- L10 PdPt in P4/mmm: WC D(E) averaged from about 0.2 eV below to about 0.2 eV above EF 1.757 states/eV per atom, average Fermi velocity 3.478 10⁵ m/s